Computed values

- La2B3C in Amm2: SevenNet-0 (machine-learned potential) (remark: doubtful: the cell and its end members may not have kept one structure) E_mix (ref. LaC2 and LaB2, both I4/mmm) -40.85 meV per atom
- La2BC3 in Amm2: SevenNet-0 (machine-learned potential) (remark: doubtful: the cell and its end members may not have kept one structure) E_mix (ref. LaC2 and LaB2, both I4/mmm) -49.81 meV per atom